Computed values

[r²SCAN+D3(BJ)] anti-CdI2-type Ag₂O: density of states within about 0.4 eV of the Fermi energy = 0.532 states/eV per atom
[LAK] Ti₃V₂Ge₃ (space group No. 193): density of states within about 0.4 eV of the Fermi energy = 0.654 states/eV per atom
[PBEsol] TaNbCo₆ (space group No. 123): density of states within about 0.4 eV of the Fermi energy = 1.061 states/eV per atom
[r2SCAN] Si₅C₂Ge₃ (space group No. 8), Sb atom occupying a Si lattice site (site 3 of 5), substitution level 1/15: density of states within about 0.4 eV of the Fermi energy = 0.158 states/eV per atom